compound & space group & case & method & remark & result \\
\hline
ZB InAs & - & Cl interstitial ($\mathrm{Cl_{i}}$) & DD-RSH-CAM + a hydrogenic model with r²SCAN's band mass & a lower state may be missing; spin-orbit coupling matters here, and is left out; this method missed its lab check & transition level ε(+/0) measured from the VBM 0.53 eV; transition level ε(+/0) measured down from the CBM 0.00 eV \\
isolated neutral V–Ir atom pair & - & lowest-energy spin-unrestricted solution found & scalar-relativistic Hartree-Fock & unlike r2SCAN's & number of spin-up minus spin-down electrons with the atoms 0.35 Å apart 0.00; number of spin-up minus spin-down electrons with the atoms 0.45 Å apart 4 \\
gas-phase reaction Mo(cyclo[CH2CHCHCHCHCHCH])(CO)2 + SiH3NHSiH3 → MoH(cyclo[CH2CHCHCHCHCHCH])(N(SiH3)2)(CO)2 & - & second reactant: a molecular model of an imide bridge; surface modeled: silicon nitride & ωB97X-D3(BJ) & - & partial charge on the product's molybdenum atom (Hirshfeld scheme) 0.42 e \\
the gas-phase dissociation MoCpCl(CO)2⁺ → MoCl(CO)2⁺ + Cp & - & - & ωB97M-V//ωB97X-D3(BJ) & not checked against measurements; a ground state's spin is unsure & ΔE of dissociation at 0 K 4.75 eV \\
CH₃C(C)N* dissociation to CH₃CC* + N* at the (321) surface of molybdenum & - & - & harmonic transition-state theory on rev-vdW-DF2 & this method missed its lab check on barriers & log10 of the forward rate constant in s⁻¹ at 200 °C 4.7; log10 of the forward rate constant in s⁻¹ at 300 °C 6.1; log10 of the forward rate constant in s⁻¹ at 400 °C 7.1; common logarithm of the rate constant of the back reaction in s⁻¹ per site, at 300 °C and unit coverages -1.7 \\
Ge(100)-(2×1), with one H on each dimer atom & - & etch step (*Ge)2(*GeH)GeH + HCl(g) → (*Ge)2(*GeH)GeCl + H2(g) (HCl replacing H), 1.28 nm² cell & rev-vdW-DF2//r²SCAN+rVV10 & not checked against measurements & adsorption energy of the pre-reaction complex (negative if exothermic) -0.21 eV; reaction energy from separated reactants to separated products -0.74 eV; energy of the adsorbed products relative to the separated reactants -0.80 eV; desorption energy of the gas-phase product 0.06 eV \\
Si(100)-(2×1), with one Cl on each dimer atom, after replacing 5.1 Cl per nm² by F & - & 1.18 nm² cell & r²SCAN+rVV10 & this method missed its lab check on level shifts & shift of the vacuum level from the unmodified surface, relative to the potential deep in the slab 0.37 eV \\
Ru & #194 & B interstitial migration, ∥ [001], fastest axis & RPBE + harmonic transition-state theory on rescaled r²SCAN geometries and vibrations & the same calculation in r2SCAN missed its lab check on diffusivities & common logarithm of the diffusion constant in m² s⁻¹ at 100 °C -28.7; common logarithm of the diffusion constant in m² s⁻¹ at 400 °C -18.7; common logarithm of the diffusion constant in m² s⁻¹ at 800 °C -14.0; diffusion activation energy Q (from the slope of the Arrhenius plot at 400 °C) 1.67 eV; log10 D$_0$ (D$_0$ in m²/s, T = 400 °C) -6.2 \\
[Au(C$_6$H$_5$N$_3$)(OH)(H$_2$O)$_2$]²⁺(aq) & - & square planar, singlet, ligand bound by 1 ring N, protonated at ring N; ligand, in any protonation state: benzotriazole & B3LYP-D4/C-PCM with no outer waters & - & Au–N(ring) distance 1.986 Å; Au–O$_{OH}$ distance 1.942 Å; d$_{min}$(Au–OH2) 2.053 Å; Au–H2O bond length (max) 2.078 Å \\
Si$_3$N$_4$ & - & Si recoil, β-Si$_3$N$_4$ lattice, 182 atoms, T = 0 K, one run, 39.1 eV primary knock-on atom with 4 bonds to N, launched about 3° from directly away from one bond partner, at 68° to the vector to a bonded neighbour and 87° to c, aimed to miss the N atom 4.8 Å ahead by 1.4 Å & PBEsol on r²SCAN geometries & not checked against measurements & stored energy E$_{stored}$ of the displacement damage after structural relaxation 16.49 eV \\
interstitial H in amorphous In-Ga-Zn oxide (In:Ga:Zn = 4:2:3) & - & 168-atom sample no. 2, Fermi level at the conduction band minimum, against ½H2 & r²SCAN & a learned potential made the glass; the activation energy is too high, to judge by measurements & E$_{form}$,min + E$_{mig}$ (long-range), charge +1 -0.03 eV \\
Cu & Fm-3m & cleavage through a sheet of interstitial F in the (111) plane, 4.52 F per nm² or 1 per 4 primitive cells of the plane, neutral cell, cut between atomic planes 2.06 Å apart & r²SCAN & - & decohesion energy for complete rigid separation 1.230 J m-2 \\
normal Hf-O bond near the interface of a-HfO$_2$ on a-InGaZn$_4$O$_7$ & - & 1.7 Å into the amorphous HfO2 from interface 2, total charge 0, reaction: Hf-O + H2 → Hf-H + H-O & r²SCAN + transition-state theory with a kT/h prefactor & one path at one site in one model; not checked against measurements & lg(k$_f$/s⁻¹), ZPE-corrected, at 125 °C 9.9; lg(k$_f$/s⁻¹), ZPE-corrected, at 400 °C 11.3; base-10 logarithm of the reverse rate constant (s⁻¹) including zero-point energy at 125 °C 7.1; base-10 logarithm of the reverse rate constant (s⁻¹) including zero-point energy at 400 °C 9.7 \\
transition state 3 for aqueous-phase rupture of the Si–N bond by H₂O with H$_2$SO$_4$ assistance in a SiF$_3$-NHSiH$_3$ cluster representing silicon nitride & - & 3 further explicit waters, etchant at 1 mol/L, its parts already together, associative path; at this point: Si-O forms & ωB97M-V/SMD//B3LYP-D4 & - & WBI of the Si–N bond to the leaving group 0.49; IAO atomic charge at the Si centre 2.02 e; IAO atomic charge on the departing N atom -0.95 e; Wiberg bond index (WBI) for the incipient Si–O bond 0.05 \\
hydroxyl-terminated bixbyite Y$_2$O$_3$(111) with 3.1 bridging OH groups per square nanometer & - & surface Y atom (bonded to 5 O, and to 2 C of the adsorbate; 1.6 Å below the adsorbate-free surface's top heavy atom) beside the adsorbed product of the step OH* + aniline → NHPh* + H2O, adsorbed at an areal density of 0.52/nm² & PBEsol ΔSCF on r²SCAN+rVV10 geometries & its lab check passed, but had no case like this; its calibration, in a metal, may not carry over; the product may have lower forms; less sure for a transition metal in a compound & E$_B$(Y 3d5/2) (adsorbate-free surface E$_{vac}$ = 0, calibrated to one experimental line) 160.03 eV \\
amorphous phase of Al$_3$O$_3$N & - & reaction Al-O + H2O → Al-OH + H-O of one molecule with one Al-O bond, attack at Al bearing 2 O and 2 N, one 1.79 Å bond chosen as representative, leaving O attached to 3 Al with its other bonds 89° and 131° from it & r²SCAN+rVV10 & this method missed its lab check on reaction energies; a learned potential made the glass; other bonds change too; the search is unsure in glasses with a metal; the attacked bond doesn't fully break & free energy change of the reaction at 25 °C with every gaseous species at 1 bar 1.43 eV; free energy change of the reaction at 400 °C with every gaseous species at 1 bar 2.08 eV; free energy change of the reaction at 900 °C with every gaseous species at 1 bar 2.92 eV \\
amorphous 3:1:2 indium-gallium-zinc oxide & - & In atom (bonded to 5 O; to 6 O without the defect; 2.20 Å from the defect) at an O vacancy (charge +2; the missing O was bonded to 3 In; nearest metals In at 2.1 Å, In at 2.2 Å, In at 2.6 Å, In at 2.7 Å and Zn at 3.6 Å) & LAK on r²SCAN geometries & such values missed their lab check, which had only other elements; a learned potential made the glass & C_Q(¹¹⁵In) -322 MHz \\
second transition state in the aqueous cleavage of the Al-O bond of Al(OH)F(H2O)-OAl(OH)2(H2O) (a cluster model of Al2O3) by H2O2 (keeping its O-O bond) & - & 3 further explicit waters, etchant at 1 mol/L, a path on which the metal first binds the new group; at this point: 3 H transfers & ωB97M-V/SMD//B3LYP-D4 & - & WBI of the Al–O bond to the leaving group 0.36; IAO atomic charge at the Al centre 1.47 e; IAO atomic charge on the departing O atom -0.89 e \\
bare NiSi(010), in the setting Pnma, whose b is the shortest axis & - & Xe atom (bonded to Ni of the surface) of reacted XeF2 (split into Xe (on Ni) and 2 × F (on Si)), coverage 0.89 per nm² & PBEsol ΔSCF on r²SCAN+rVV10 geometries & not checked against measurements; the thin slab distorts; the surface is metastable, as it has a lower form; other products may be lower & ΔE$_B$(Xe 3d5/2) relative to Xe bound to 2 F in XeF$_2$(g), with the adsorbate-free work function φ added to the Fermi-referenced E$_B$ -4.63 eV \\
the gas-phase protolysis Ni(CH2CHCH2)2 + N2H4 → Ni(CH2CHCH2)(NH2NH) + CH3CHCH2 & - & - & ωB97M-V//ωB97X-D3(BJ) & this method missed its lab check on transition metals' reaction enthalpies & H(products) − H(reactants) at 298 K 11.5 kJ mol⁻¹; Gibbs free energy of reaction at 100 °C and 1 bar 3.2 kJ mol⁻¹; Gibbs free energy of reaction at 200 °C and 1 bar 0.9 kJ mol⁻¹; Gibbs free energy of reaction at 300 °C and 1 bar -1.3 kJ mol⁻¹; Gibbs free energy of reaction at 400 °C and 1 bar -3.6 kJ mol⁻¹ \\
Mg- and W-codoped o-Hf$_{0.5}$Zr$_{0.5}$O$_2$ (Pca2₁), Mg at 3.12% and W at 3.12% of the cation sublattice & - & 0 GPa, Hf$_{15}$Zr$_{15}$MgWO$_{64}$ quasirandom supercell, single configuration & r²SCAN+rVV10 & - & direction-averaged clamped-strain static permittivity 23.6; clamped static relative permittivity along a (long axis) 20.6; ε$_{22}$(0), electronic plus ionic, at fixed strain 25.2; static dielectric constant along the polar c axis at fixed strain 24.9 \\
gaseous WI2 & - & name: tungsten diiodide & binary-encounter-Bethe (BEB) theory on Hartree-Fock orbitals with an ωB97M-V threshold & not checked against measurements; Hartree-Fock's electronic state may differ from DFT's & electron-impact TICS at 8 eV 0.00924 Å²; electron-impact TICS at 10 eV 0.295 Å²; electron-impact TICS at 12 eV 1.70 Å²; electron-impact TICS at 15 eV 4.82 Å²; electron-impact TICS at 20 eV 8.85 Å²; electron-impact TICS at 30 eV 13.1 Å² \\
FSG (SiOF) with 7 at.% F (modeled as Si$_{36}$F$_8$O$_{68}$) & - & reaction Si-O + NH3 → Si-NH2 + H-O of one molecule with one Si-O bond, cleavage of one 1.61 Å bond selected for a low-lying TS, attacked Si coordinated to 1 F and 3 O, departing O to 2 Si, bond angle 135° at that O & transition-state theory on r²SCAN+rVV10 & not checked against measurements; the glass is a bond-switching model; other bonds change too; no tunnelling or back reaction & reaction rate per bond at 400 °C in equilibrium with a gas reservoir at 1 bar (log10 of the value in s⁻¹) -0.5; reaction rate per bond at 900 °C in equilibrium with a gas reservoir at 1 bar (log10 of the value in s⁻¹) 1.7 \\
dissociation of InBr$_3$(C$_2$H$_4$) into InBr$_2$(C$_2$H$_4$) and Br in the gas phase & - & - & B2GP-PLYP-D3(BJ)//ωB97X-D3(BJ) & not checked against measurements & bond cleavage energy at 0 K 3.29 eV \\